Simulation summary

| Compound | Case | Theory | Result |
|---|---|---|---|
| gaseous W(CO)5(NH3) | name: amminepentacarbonyltungsten | ωB97M-V//ωB97X-D3(BJ) | change in the anion's energy on relaxing from the neutral's geometry (the anion is in loosely held pieces) -0.20 eV |
| gaseous Cr(CO)4(N2) | name: tetracarbonyl(dinitrogen)chromium | ωB97M-V//ωB97X-D3(BJ) | change in the anion's energy on relaxing from the neutral's geometry -0.21 eV |